We ran B3LYP-D4/C-PCM on the cleavage of the Ge–Ge bond in the Ge cluster model Ge(GeH3)(OH)2-GeH3 by aqueous HF2⁻ (no further explicit waters, etchant at 1 mol/L, associative path) (remark: this method missed its lab check; with so few waters the barrier may be far off; ωB97M-V's barriers for Ge and SiGe are far above those from measured etch rates) and found that its Gibbs energy rise at 25 °C (between the two points that set ωB97M-V's barrier) is 111.1 kJ/mol.
When the reaction O-Ga(NMe2)2* + NH3 → O-Ga(NH2)(NMe2)* + HNMe2 (co-reactant's ligand exchange; following O-H* + Ga(NMe2)3 → O-Ga(NMe2)2* + HNMe2; the grafted Ga is bonded to one O and one OH of the surface) on α-cristobalite SiO2(101) surface with 4.9 single silanol groups/nm² (1.63 nm² cell) is calculated with HSE06-D3(BJ)//r2SCAN+rVV10 (remark: r2SCAN+rVV10 missed its lab check on barriers; a barrierless path may exist; a higher saddle may lie on the way; the path ends above the lowest product, and the step's own rise may be far lower; the saddle covers only a later part of the step), the overall barrier (largest rise from any state to a later one, desorption included) is 1.37 eV.
We ran r2SCAN+rVV10//rev-vdW-DF2 on CH2OH on the Ru(0001) surface at a hexafluoroacetylacetonate precoverage of 1.3 nm⁻² (1.59 nm² cell, hfac: hexafluoroacetylacetonate) (remark: the same calculation in rev-vdW-DF2 missed its lab check on clean surfaces) and found that its formation energy (against CH4(g), H2O(g) and H2(g)) is 0.40 eV.
We ran r2SCAN on HSE06 geometries on Cr at the Ti position in anatase (titanium(IV) oxide) (charge -1, spin 3/2, about D2d symmetry) and found that its net spin on all the Cr atoms is 2.72 electrons, its net spin on all the O atoms is 0.13 electrons and its net spin on all the Ti atoms is 0.15 electrons.
We ran DFT (r2SCAN) on B on C's site next to B on Si's site in 4H-SiC (space group P63mc) (4H polytype, charge -1, Cs symmetry, atom: the defect's B nearest to Si, with 3 Si and 1 B as neighbours) and found that its on-site force constant (stiffest axis, with all other atoms held) is 24.6 eV/Å², its on-site force constant (middle axis, with all other atoms held) is 24.0 eV/Å² and its on-site force constant (softest axis, with all other atoms held) is 11.7 eV/Å².
When the reaction Al(C2H5)2(dmap)* → Al(C2H5)2* + dmap* on Al/Cu-terminated η2-CuAl(001) (axes b < c < a) (dmap: 1-dimethylamino-2-propoxide) is calculated with r2SCAN+rVV10//rev-vdW-DF2 (remark: the same calculation in rev-vdW-DF2 missed its lab check; no saddle was found on the path), the energy of the proposed path's top above the adsorbed reactant is 0.99 eV and the energy of the proposed path's top relative to the gas-phase reactant is -1.39 eV.
When a C atom (bonded to 2 C and O) of intact adsorbed phenol on bare NiAl(110) (coverage 1.08 per nm²) is calculated with r2SCAN ΔSCF on r2SCAN+rVV10 geometries (remark: its lab check passed, but had no case like this), the core-level C 1s binding energy (from the Fermi level, calibrated to one measured line) is 286.37 eV.
We ran transition-state theory on r2SCAN+rVV10 on the reaction Hf-O + H2 → Hf-H + H-O of one molecule with one Hf-O bond in amorphous-phase Hf2Si2O5N2 (at one 2.11 Å bond picked for a low product, with the attacked Hf bonded to 4 O and 2 N, and the leaving O to 3 Hf at angles of 91° and 122° to the bond) (remark: not checked against measurements; a learned potential made the glass; no tunnelling or back reaction) and found that its log10 of the prefactor in s⁻¹ (including the zero-point term, 25 °C) is 13.9, its log10 of the prefactor in s⁻¹ (including the zero-point term, 400 °C) is 13.4 and its log10 of the prefactor in s⁻¹ (including the zero-point term, 900 °C) is 13.2.
We ran HSE06 on r2SCAN geometries on a Zn atom (bonded to 4 O; 3.92 Å from the defect) at interstitial H (charge -1; as a hydroxyl; nearest metals Ga at 2.5 Å, In at 2.6 Å, Zn at 2.6 Å, Zn at 3.0 Å and In at 3.1 Å) in amorphous In-Ga-Zn-O (In:Ga:Zn = 3:2:1) (remark: such values missed their lab check; a learned potential made the glass; it may ionize in a larger cell; metals trap two of the electrons, and in HSE06 such forms are almost never as stable as charge +1; includes a lasting rearrangement of the glass) and found that its quadrupole coupling C_Q of ⁶⁷Zn is -22.6 MHz.
When Ga at the Zr position next to Sc at the Zr position in m-zirconium(IV) oxide (charge -1, spin 1/2, about C1 symmetry) is calculated with hybrid DFT (HSE06) (remark: this charge is never the stable one), the net spin on all the Ga atoms is -0.01 electrons, the net spin on all the O atoms is 1.03 electrons, the net spin on all the Sc atoms is -0.01 electrons and the net spin on all the Zr atoms is -0.02 electrons.
We ran ωB97M-V/SMD//B3LYP-D4 with no outer waters on [Au(C3H4N2)2]+ (solvent: water) (linear, singlet, ligand bound by 2 ring N, protonated at ring N ×2; ligand, in any protonation state: imidazole) and found that its HOMO energy is -9.435 eV, its LUMO energy (may be a diffuse state) is 1.061 eV, its continuum solvation energy is -196.9 kJ/mol and its dipole moment (about the center of mass) is 2.74 D.
When a Ga atom (with a share of the trapped electrons; neighbours O at 1.89, 1.95 and 1.96 Å; nearest metal Ga at 2.49 Å; 2.61 Å from the defect) at interstitial H (charge -1; as a hydroxyl; nearest metals Zn at 2.3 Å, Ga at 2.6 Å, In at 2.7 Å, In at 2.7 Å and In at 2.8 Å) in amorphous In-Ga-Zn-O (In:Ga:Zn = 1:2:1) is calculated with r2SCAN ΔSCF (remark: not checked against measurements; a learned potential made the glass; metals trap two of the electrons, and in HSE06 such forms are almost never as stable as charge +1; includes a lasting rearrangement of the glass; without the cell's charged background, about 0.2 eV higher per unit of positive charge), the core-level Ga 2p binding-energy shift (relative to its element's mean in the defect-free film) is 0.04 eV.
We ran hybrid DFT (HSE06) on Ni on Si's site in Si2N2O (space group Cmc21) (charge 0, spin 2, about C1 symmetry, nucleus: Si with 1 O at 1.61 Å and 3 N at 1.71 to 1.75 Å, 3.09 Å from the atom with the most spin) (remark: the isotropic part lacks core polarization) and found that its isotropic ²⁹Si hyperfine coupling a is 5.89 MHz and its axial ²⁹Si hyperfine coupling b (A∥ = a + 2b) is -0.28 MHz.
We ran r2SCAN+rVV10//rev-vdW-DF2 on the reaction SiH4* → SiH3* + H* on Si-terminated tetragonal MoSi2(112) precovered with 3.6 (Cp) per nm² (1.65 nm² cell) (remark: the same calculation in rev-vdW-DF2 missed its lab check on clean surfaces' barriers; the layer rearranges into a higher form than its reference, and a lower one may exist; the barrier may be too high, as the path starts above the reactants' lowest state; the search may have missed a lower arrangement of the layer) and found that its reverse activation barrier from the separately adsorbed products is 1.52 eV.
We ran r2SCAN with half a core hole on an O atom (neighbours In at 2.00 Å (which has 5 O), In at 2.09 Å (5 O), In at 2.13 Å (6 O)) in In-Ga-O in the amorphous phase (In:Ga at. ratio 2:1) (defect-free, quenched sample 7, 1 eV broadening, energy scale calibrated to ZnO's measured peak) (remark: such values missed their lab check; a learned potential made the glass) and found that its onset of the O K-edge absorption (where the cross-section reaches 0.25 Mb) is 531.37 eV, its centroid of the O K-edge absorption (over 528 to 548 eV) is 538.63 eV, its peak energy of the O K-edge absorption (1st of 2 peaks) is 533.6 eV and its peak energy of the O K-edge absorption (2nd of 2 peaks) is 538.2 eV.
We ran LAK on r2SCAN geometries on an O atom (of a hydroxyl; neighbours In at 2.18 Å (which has 5 O), In at 2.26 Å (6 O), In at 2.26 Å (6 O); H at 1.032 Å; 1.03 Å from the defect) at interstitial H (charge +1; as a hydroxyl; nearest metals In at 2.4 Å, Zn at 2.5 Å, In at 2.6 Å, In at 2.7 Å and In at 3.0 Å) in amorphous In-Ga-Zn-O (In:Ga:Zn = 5:1:6) (remark: such values missed their lab check; a learned potential made the glass) and found that its quadrupole coupling C_Q of ¹⁷O is 4.42 MHz and its field-gradient asymmetry η is 0.63.